First-principles data

- Ge1 Sn11 [P31m, #157], applied [0001]–[1-100] shear of +3%: GGA-PBEsol theoretical band-gap energy 0.00 eV
- CsCl-type CoSi [Pm-3m], +1.6% uniaxial strain along [001]: N12 net magnetization 0.23 μ_B/atom
- Ag2 In1 Ni3 [C2, #5]: optPBE-vdW V/N 14.9 Å^3/atom
- TlBiF6 [R-3]: HSE electron band mass 1.47 m_e
- C2 N2 O1 [Cmce, #64]: HSE06+D3 (remark: doubtful: two programs disagree under rVV10) unit-cell edge length c 12.68 Å
- Cu2 O4 P2 Te2 Y1 [I4/mmm, #139]: rev-vdW-DF2 enthalpy of formation -1.24 eV/atom
- Hf2 Pd1 Si2 [P4/mbm, #127]: r²SCAN electronic density of states near the Fermi level (within about 0.2 eV) 0.317 states/eV per atom
- Ga1 Mg1 Ni6 [P4/mmm, #123], lattice parameters set to MgPt<sub>6</sub>Ga values: AM05 electronic density of states near the Fermi level (within about 0.2 eV) 1.271 states/eV per atom, spin polarization around the Fermi energy -68.32 %, max. atomic spin moment m<sub>s</sub> 0.457 μB